When Zr6YN8 in Fm-3m is calculated with r²SCAN, the ΔEf is -1.78 eV per atom.